Computed values

N2H4 adsorbed on a free monolayer of h-BN, coverage 0.74 per nm², intact by r2SCAN+rVV10 => shortest nonbonded distance from N of the adsorbed species to B of the substrate surface 3.00 Å, largest N-H bond length change upon adsorption 0.002 Å, largest-magnitude change in N-N bond length on adsorption (signed) -0.001 Å